Simulation summary

1. UBaSi2O8 (No. 63): GGA-PBEsol unit cell dimension a 5.657 Å, b-axis lattice constant 16.45 Å, cell parameter along the c axis 7.660 Å